DFT results

r2SCAN+rVV10 run on Ru_4 cluster on TiN(111) with O at 100% of the next-layer N sites, most stable cluster geometry obtained, surface reaction not included (remark: this method missed its lab check; an idealized termination) finished: binding energy per atom relative to isolated adatoms (positive = bound) = 0.72 eV, detachment energy of one atom to an isolated adatom = 1.77 eV, energy per atom relative to the bulk metal = 3.06 eV, mean adsorption energy per atom relative to free atoms (positive = exothermic) = 3.61 eV
r2SCAN+rVV10 run on Mo 5-mer on Si(111) with a complete CH₃ termination of one CH₃ on every top Si atom, most stable cluster geometry obtained, surface reaction not included (remark: this method missed its lab check; an atom lies within the surface; includes the cost of raising sunken adatoms to the surface; rests on an intact structure that is metastable against reacting with the surface) finished: binding energy per atom relative to isolated adatoms (positive = bound) = 0.60 eV
r2SCAN+rVV10 run on a 5-atom Co cluster on α-cristobalite SiO2(101) with 4.9 Si-CH3 per nm², lowest form found, unreacted with the surface (remark: this method missed its lab check; rests on an intact structure that is metastable against reacting with the surface) finished: binding energy per atom relative to isolated adatoms (positive = bound) = 1.77 eV, detachment energy of one atom to an isolated adatom = 2.69 eV, mean adsorption energy per atom relative to free atoms (positive = exothermic) = 2.31 eV, reaction energy for dissociation into adsorbed fragments of 3 and 2 atoms = 3.22 eV
DFT-PBEsol run on 4-atom Ru cluster on the Ru(0001) surface, most stable cluster geometry obtained, surface reaction not included (remark: the same calculation in r2SCAN+rVV10 missed its lab check; a larger cell may hold a lower, longer shape) finished: binding energy per atom relative to isolated adatoms (positive = bound) = 0.46 eV, detachment energy of one atom to an isolated adatom = 0.62 eV, energy per atom relative to the bulk metal = 1.06 eV, mean adsorption energy per atom relative to free atoms (positive = exothermic) = 6.71 eV, reaction energy for dissociation into adsorbed fragments of 2 and 2 atoms = 1.18 eV